Simulation summary

Ba1 K2 Mo1 O8 W1 (R3m, No. 160) by PBEsol (remark: doubtful: the cell and its end members may not have kept one structure) → energy of mixing from K2BaMo2O8 and K2BaW2O8 in the R-3m structure 0.108 meV/atom